DFT results

Calculations on PtSn4 (space group Ccce) with PBEsol yield a density of states N(E) averaged over approximately E_F ± 0.2 eV of 0.315 states/eV per atom.
Calculations on a neutral Cl vacancy in demicheleite-(Cl) (BiSCl) (space group Pnma) (24-atom cell) with r²SCAN (remark: doubtful) yield a net μ_spin per cell of 0.920 μB.